compound & symmetry & theory & remark & result \\
\hline
orthorhombic RhF$_{6}$ & - & r2SCAN+rVV10 & - & effective electron mass in the b direction 28 mₑ; m$_{e}$* along a 39 mₑ \\
UHgLiCl$_{6}$ & P312, trigonal & r2SCAN+rVV10 shifted to the HSE06 gap & - & static refractive index n(0) 2.00; electronic part of the relative permittivity (ε$_{el}$) 4.00; real refractive index (589 nm) 1.41; optical anisotropy Δn in the long-wavelength limit 0.141; birefringence value (Δn) at λ = 589 nm 0.632; direct absorption onset at α = 1 μm⁻¹ 1.59 eV \\
Ga$_{2}$NbHf & Amm2, orthorhombic & r2SCAN & - & modulus of elasticity in shear 74.0 GPa; E-modulus 190 GPa; ν 0.29; crystal density 9.82 g cm⁻³; inverse volume compressibility 148 GPa; universal anisotropy index (5G_V/G$_{R}$ + K$_{V}$/K$_{R}$ − 6) 1.5 \\
C16H15N & P21 & r2SCAN+rVV10 & - & principal component of the electric field gradient at the nitrogen site -6.92 ×10²¹ V/m²; N quadrupolar asymmetry parameter η$_{Q}$ 0.13; absolute value of eQV_zz/h at the nitrogen nucleus 3.42 MHz; highest-frequency N NQR line 2.68 MHz \\
NpInFeO$_{6}$ & P4$_{2}$nm, tetragonal & HSE06 & - & size of the largest magnetic moment inside any iron atomic sphere 4.06 Bohr magnetons; size of the largest magnetic moment inside any neptunium atomic sphere 1.13 Bohr magnetons \\
BaBr$_{2}$O$_{6}$ & Fdd2, orthorhombic & r2SCAN shifted to the HSE06 gap & - & static refractive index n(0) 1.74; electronic part of the relative permittivity (ε$_{el}$) 3.03; real refractive index (589 nm) 1.77; optical anisotropy Δn in the long-wavelength limit 0.093; birefringence value (Δn) at λ = 589 nm 0.100; Abbe number V$_{d}$ 40 \\
GaZr$_{4}$P & P4/mcc, tetragonal & r2SCAN & metallic, and in good metals electrons carry most of the heat & Pugh's ductility index (B/G) 1.52; longitudinal sound velocity v$_{L}$ 5.96 km s⁻¹; shear wave velocity 3.53 km s⁻¹; v$_{m}$ 3.91 km s⁻¹; θ$_{D}$ 433 K; κ$_{L}$,min 1.0 W m⁻¹ K⁻¹ \\
Na4MnNp3N8 & P-1 & r2SCAN & - & E$_{f}$ -0.93 eV per atom \\
MnCaNaO$_{4}$ & Cmcm, orthorhombic & r2SCAN+U & - & m$_{e}$* along a 1.6 mₑ \\
Ba2TiS4 & P21/c & r2SCAN+rVV10 & - & E$_{f}$ -2.13 eV per atom \\
AlPdPt$_{2}$ & P4/mbm, tetragonal & r2SCAN & - & absorption cross section per particle volume (C$_{abs}$/V) for a small sphere immersed in water, 400 to 700 nm 14 μm²/μm³; absorption cross section per particle volume (C$_{abs}$/V) for a small sphere immersed in water, 700 to 1350 nm 4.6 μm²/μm³ \\
In$_{2}$CoSc & Cmcm, orthorhombic & r2SCAN & - & net magnetization 0.00 μ_B/atom \\
NiAg$_{2}$I$_{4}$ & Fmm2, orthorhombic & r2SCAN+U+rVV10 & - & E$_{f}$ -0.20 eV per atom \\
NbTl$_{3}$Se$_{2}$S$_{2}$ & Fmm2, orthorhombic & HSE06 & - & calculated direct band gap 2.32 eV; calculated E$_{gap}$ with SO coupling 2.01 eV; calculated smallest direct gap including spin–orbit coupling (SOC) 2.12 eV \\
NaBiHgCl6 & P-31c & r2SCAN+rVV10 & - & E$_{f}$ -1.29 eV per atom \\
Zr$_{8}$S$_{3}$ & C2/m, monoclinic & r2SCAN & - & Zr 4d projected DOS at the Fermi level (states/eV per Zr atom) 0.95; S 3p projected DOS at the Fermi level (states/eV per S atom) 0.062 \\